DFT results

anatase TiO2 with 1 Mg for Ti and 1 interstitial Mg in 16 formula units, lowest arrangement found, stress-free, space group Pmm2, the ideal anatase cell's axes a ≤ b | PBEsol on r2SCAN+rVV10 geometries (remark: this method missed its lab check) | ε∞,aa: 6.51 | relative permittivity at optical frequencies for E ∥ b: 6.36 | cc component of the high-frequency dielectric tensor ε∞: 5.92
rutile-type TiO2–HfO2 superlattice with (101) interfaces, bilayer period of 2 + 1 cation planes, zero-stress P21/c phase, directions indexed as in ideal rutile | DFT (PBEsol) (remark: the same calculation in PBEsol on the r2SCAN+rVV10 structure missed its lab check; the rutile cell can't hold a distortion that may lower it) | ε∞,aa: 6.14 | relative permittivity at optical frequencies for E ∥ b: 6.30 | cc component of the high-frequency dielectric tensor ε∞: 7.15
CaTiO3 (perovskite, 8 f.u. cell, 1 Mg in place of Ti, 2 La in place of Ca), most stable configuration found, fully relaxed, P1 symmetry, pseudocubic a ≤ b ≤ c | PBEsol on r2SCAN+rVV10 geometries (remark: this method missed its lab check) | ε∞,aa: 5.86 | relative permittivity at optical frequencies for E ∥ b: 5.79 | cc component of the high-frequency dielectric tensor ε∞: 5.79
LaAlO3 crystallized in a perovskite lattice, (001) film at +2% biaxial strain, space group Imma, pseudocubic axes a ≤ b | DFT (LDA) (remark: the same calculation in PBEsol on the r2SCAN+rVV10 structure missed its lab check) | ε∞,aa: 4.79 | relative permittivity at optical frequencies for E ∥ b: 4.79 | cc component of the high-frequency dielectric tensor ε∞: 4.66
rutile TiO2, (101) film strained 25% of the way to the lattice of WO2, space group P21/c, the ideal rutile cell's axes | DFT (LDA) (remark: the same calculation in PBEsol on the r2SCAN+rVV10 structure missed its lab check; its symmetry isn't settled) | ε∞,aa: 7.30 | relative permittivity at optical frequencies for E ∥ b: 7.41 | cc component of the high-frequency dielectric tensor ε∞: 8.96
anatase TiO2 supercell of 8 formula units with 1 Y and 1 Sb substituting for Ti, lowest-energy arrangement identified, unstressed, Cm, a ≤ b in the ideal anatase setting | DFT (LDA) (remark: the same calculation in PBEsol on the r2SCAN+rVV10 structure missed its lab check) | ε∞,aa: 5.73 | relative permittivity at optical frequencies for E ∥ b: 5.85 | cc component of the high-frequency dielectric tensor ε∞: 5.31
BaTiO3 perovskite with 2 Y on Ba sites and 1 barium vacancy per 8 f.u., stress-free P4mm structure, most stable ordering found, pseudocubic frame with a ≤ b ≤ c | DFT (PBEsol) (remark: the same calculation in PBEsol on the r2SCAN+rVV10 structure missed its lab check; functionals give different forms of the perovskite cell) | ε∞,aa: 5.85 | relative permittivity at optical frequencies for E ∥ b: 5.85 | cc component of the high-frequency dielectric tensor ε∞: 4.97
anatase TiO2, (001) film at +0.5% biaxial strain, space group I41/amd, the ideal anatase cell's axes a ≤ b | PBEsol on r2SCAN+rVV10 geometries (remark: this method missed its lab check) | ε∞,aa: 6.89 | relative permittivity at optical frequencies for E ∥ b: 6.89 | cc component of the high-frequency dielectric tensor ε∞: 6.32